DFT results

crystal; symmetry; system; functional; result
Hf1 S6 Sn2; -; two-dimensional structure; revPBE; hole effective mass (harmonic mean over directions) 0.439 m_e
Cr3 Ge2; P-6m2, hexagonal; -; DFT-LDA; D(E) averaged from about 0.4 eV below to about 0.4 eV above EF 0.826 states/eV per atom
Hf1 N5 Nb2 Zr2; Cm, monoclinic; -; SevenNet-0 (machine-learned potential); "G_Hill 88.48 GPa; Hill Young's modulus EH 240.8 GPa; maximum zone-centre vibrational frequency of the computational cell 553.0 cm-1; Poisson's ratio from the Hill-averaged bulk and shear moduli 0.361; vL (polycrystal) 6.836 km/s; speed of sound (shear waves, polycrystal) 3.188 km/s"
monoclinic InGaO3; C2/m, monoclinic; (100) slab, 12.9 Å film; MACE-MPA-0 (machine-learned potential); γ_surf 0.40 J/m2